DFT results

According to r²SCAN+rVV10 with HSE06 band edges, a film of ZrIr3(100) on SrSnO3(010) (remark: this method failed a lab check: a barrier's change between two metals on one substrate) has an electron injection barrier of 0.60 eV and a hole injection barrier of 2.98 eV. According to r²SCAN with HSE06 band edges, Na on AlGaN2(000-1) (remark: this method failed its lab check) has an electron injection barrier of 3.97 eV and a hole injection barrier of 0.21 eV. According to r²SCAN with HSE06 band edges, a CaSn3/AlGaAs2(110) stack (remark: this method failed its lab check) has an electron injection barrier of 1.19 eV and a hole injection barrier of 0.55 eV. At the r²SCAN with HSE06 band edges level, an YCu2/AlAs(001) stack (remark: this method failed its lab check) shows an electron injection barrier of 0.60 eV and a hole injection barrier of 1.39 eV. According to DFT-HSE06, CoSi2(111) contact to Si(111) in the type-B epitaxial orientation, with bismuth substituted for silicon at the interface (sheet concentration of 1.95×10¹⁴ atoms/cm²) (remark: an idealized interface; the same calculation in r2SCAN failed its lab check) has a ΦBn of 0.37 eV and a Schottky barrier height to p-type material, φBp of 0.79 eV. At the r²SCAN+rVV10 with HSE06 band edges level, a film of PtSi(101) on VS4(11-1) (remark: this method failed a lab check: a barrier's change between two metals on one substrate) shows an electron injection barrier of 0.65 eV and a hole injection barrier of 0.91 eV. At the r²SCAN with HSE06 band edges level, an Ir/diamond(111) stack (remark: this method failed its lab check) shows an electron injection barrier of 4.57 eV and a hole injection barrier of 0.73 eV. According to r²SCAN+rVV10 with HSE06 band edges, a film of NiTe2(0001) on cubic C(111) (remark: this method failed a lab check: a barrier's change between two metals on one substrate) has an electron injection barrier of 4.00 eV and a hole injection barrier of 1.30 eV. According to r²SCAN+rVV10 with HSE06 band edges, 1L-SnSe/In(001) (remark: this method failed a lab check: a barrier's change between two contacts, against spectra) has an electron injection barrier of 0.593 eV and a hole injection barrier of 0.952 eV. At the r²SCAN+rVV10 with HSE06 band edges level, monolayer MoSi2N4 on Sc(10-10) (remark: this method failed a lab check: a barrier's change between two contacts, against spectra) shows an electron injection barrier of -0.084 eV and a hole injection barrier of 2.461 eV. At the r²SCAN+rVV10 with HSE06 band edges level, 1L-MoSSe (Se side down)/VN(100) (remark: this method failed a lab check: a barrier's change between two contacts, against spectra) shows an electron injection barrier of 0.436 eV and a hole injection barrier of 1.512 eV. According to r²SCAN with HSE06 band edges, a HfH2/Si(111) stack (remark: this method failed its lab check) has an electron injection barrier of 0.25 eV and a hole injection barrier of 0.86 eV.